Compound & Space group & System & Method & Remark & avg. 1NN radial relaxation around the defect (+ outward, − inward) [Å] & Largest displacement of a host atom [Å] \\
\hline
ordered MgS0.875Se0.125 & P3m1 & neutral sulfur vacancy (VS) (site 1 of 7), supercell of 48 atoms & PBEsol & - & -0.227 & 0.317 \\
K4ZnAs2 & R-3m & neutral potassium vacancy (VK) (10-fold site), supercell of 28 atoms & PBEsol & - & -0.112 & 0.372 \\
ordered GaTe0.5Se0.5 & R3m & neutral selenium vacancy (VSe), supercell of 28 atoms & PBE+D3(BJ) & - & -0.278 & 0.311 \\
TaMoS2Se2 & P3m1 & neutral antisite tantalum on the molybdenum sublattice (TaMo), supercell of 24 atoms & PBE+D3(BJ) & - & 0.026 & 0.034 \\
WSSe & Pm & neutral tungsten vacancy (VW) (site 2 of 4), supercell of 24 atoms & PBE+D3(BJ) & - & -0.010 & 0.477 \\
ordered Ge0.25Si0.75O2 & C2/m & neutral silicon vacancy (VSi) (site 1 of 2), supercell of 36 atoms & PBEsol & - & 0.126 & 0.204 \\
ordered GeS0.5Te0.5 & Pm & neutral antisite germanium on the sulfur sublattice (GeS), supercell of 32 atoms & PBEsol & - & -0.091 & 0.327 \\
PtSeTe & P3m1 & neutral antisite tellurium on the selenium sublattice (TeSe), supercell of 27 atoms & r2SCAN+D3(BJ) & - & 0.018 & 0.031 \\
AlBN2 & R3m & neutral Al-on-B antisite, 28-atom cell & r2SCAN & - & 0.204 & 0.204 \\
K2SbNbO6 & Pmm2 & neutral Sb vacancy, 40-atom cell & r2SCAN & - & 0.099 & 0.173 \\
TaVO4 & Cmmm & neutral oxygen vacancy (Vac(O)) (next to 2 Ta and 1 V), supercell of 24 atoms & PBEsol & - & -0.068 & 0.106 \\
TiVC2 & P4/mmm & neutral carbon vacancy (Vac(C)) (next to 4 Ti and 2 V), supercell of 32 atoms & PBEsol & - & 0.086 & 0.146 \\
delafossite PdCoO2 & R-3m & neutral Pd vacancy, 28-atom cell & PBEsol & - & 0.023 & 0.023 \\
elemental iron & Fm-3m & neutral vacancy (VFe), supercell of 27 atoms & PBEsol & doubtful & 0.014 & 0.018 \\
ordered Cs0.5K0.5Br & R-3m & neutral antisite cesium on the potassium sublattice (CsK), supercell of 28 atoms & PBE & - & 0.167 & 0.175 \\
ordered Ge0.5Sn0.5O2 & Pmn21 & neutral antisite tin on the germanium sublattice (SnGe), supercell of 24 atoms & PBEsol & - & 0.108 & 0.137 \\
ordered Sc0.625Al0.375N & P-6m2 & neutral nitrogen vacancy (VN) (site 2 of 5), supercell of 48 atoms & r2SCAN & - & 0.034 & 0.147 \\
Ba2ZrHfO6 & P4/mmm & neutral oxygen vacancy (VO) (next to 2 Zr), supercell of 30 atoms & PBE & - & 0.024 & 0.052 \\
Hf2Zr2CN3 & R-3m & neutral carbon vacancy (VC), supercell of 32 atoms & PBE & - & 0.076 & 0.078 \\
ordered Sn0.25Ge0.75 & P3m1 & neutral germanium vacancy (VGe) (next to 1 Ge and 3 Sn), supercell of 36 atoms & LDA & - & -0.458 & 0.497 \\
Pb2Sn4S3Se3 & Pm & neutral antisite sulfur on the tin sublattice (SSn) (site 4 of 4), supercell of 24 atoms & PBE & - & 0.068 & 0.267 \\
tetragonal silicon(IV) sulfide & I-42d & neutral antisite silicon on the sulfur sublattice (SiS), supercell of 24 atoms & PBEsol & - & -0.012 & 0.190 \\
CoNiSi4 & R-3m & neutral antisite silicon on the nickel sublattice (SiNi), supercell of 24 atoms & PBEsol & - & 0.095 & 0.098 \\
GaAl2N3 & P3m1 & neutral nitrogen vacancy (VN) (next to 1 Al and 3 Ga), supercell of 24 atoms & PBEsol & - & -0.066 & 0.078 \\
nevskite (bismuth monoselenide) & P-3m1 & neutral antisite selenium on the bismuth sublattice (SeBi) (site 3 of 3), supercell of 36 atoms & PBE+D3(BJ) & - & 0.046 & 0.119 \\
Zn2SSe & P3m1 & neutral Zn vacancy (site 1 of 6), 36-atom cell & PBEsol & - & -0.203 & 0.226 \\
hexagonal Na3Bi & P63/mmc & neutral Na vacancy (11-fold site), 24-atom cell & r2SCAN & - & -0.112 & 0.337 \\
Cu2Sb-type manganese aluminum germanide & - & neutral germanium vacancy (VGe), supercell of 24 atoms & PBEsol & - & -0.087 & 0.220 \\
GaAlSb2 & Cm & neutral Al-on-Sb antisite (next to 1 Al and 3 Ga), under -1% of biaxial strain in the (11-20) plane, 32-atom cell & PBEsol & - & -0.134 & 0.155 \\
ordered Mg0.125Zn0.875O & Amm2 & neutral oxygen vacancy (VO) (site 1 of 5), supercell of 32 atoms & r2SCAN & - & -0.195 & 0.213 \\
GaAl3Sb2As2 & Pm & neutral antimony vacancy (VSb) (site 1 of 2), supercell of 32 atoms & r2SCAN & - & -0.178 & 0.615 \\
HgZn2SeTe2 & Cm & neutral Te vacancy (next to 1 Hg and 3 Zn), under +4.5% of biaxial strain in the (10-10) plane (on the ordered crystal's own axes), 24-atom cell & PBEsol & - & -0.564 & 3.628 \\